Calculations on the (100) face of IrGe [Pnma] (slab thickness = 8.3 Å) with PBEsol yield a calculated band-gap energy of 0.00 eV. In the lab, bulk IrGe (B13, MnP type, Pnma) shows a band gap of 0 eV (a metal, no gap).

Calculations on the Pt_Pd defect (next to 8 Au and 4 Pd) in Pd₃Au₄Bi [I4/mmm] (site fraction 1/15) with EV93 yield a mean density of states in a window of roughly ±0.4 eV centred on EF of 0.449 states/eV per atom.

With PBEsol+D3(BJ), we obtain for the (100) surface of KBH4 [P42/nmc] (7.0 Å film) an electron affinity of 0.71 eV.

With r2SCAN, we obtain for the Ti_P[0] defect in ScTiP [P4/nmm] (supercell size: 48 atoms) a mean density of states in a window of roughly ±0.4 eV centred on EF of 0.801 states/eV per atom.